Calculated properties

crystal	space group	theory	lattice thermal conductivity at 300 K by Slack's formula [W/(m K)]
KYBeF6	P21/m	Slack's formula on r²SCAN's elastic constants	2.03